LaSc2Si [Cmcm] was studied in DFT-PBEsol, where its formation energy per atom equals -0.45 eV per atom. InSnBi [P3m1] was studied in DFT-PBEsol, where its formation energy per atom equals 0.03 eV per atom. Y4C2SeS [R3m] (1 + 1 superlattice) was studied in hybrid DFT (HSE06), where its formation energy per atom equals -1.36 eV per atom. Cu3Ni3Sn2 [P-6m2] (1 + 1 superlattice) was studied in LAK (remark: doubtful: it includes the strain energy of another functional's geometry), where its formation energy per atom equals 0.05 eV per atom. Within DFT-PBEsol, LaNbVSi2C [P4/mmm] ((2,2) superlattice) is found to have a formation energy per atom of -0.64 eV per atom. Pb2Hg2S3Se [R3m] was studied in DFT (r2SCAN), where its formation energy per atom equals -0.35 eV per atom. Within DFT-PBEsol, Cr5Ge [Cmmm] is found to have a formation energy per atom of -0.05 eV per atom. When WO3 (P21/c) is measured, the formation enthalpy is -200.84 kcal/mol (298 K). Within DFT-PBEsol, WO3 [P63] (remark: doubtful: two programs disagree under PBEsol) is found to have a formation energy per atom of -2.15 eV per atom.